Simulation summary

With r2SCAN meta-GGA, we obtain for KH₃FPO₄ [P2₁/c] a ΔH_f of -1.93 eV/atom.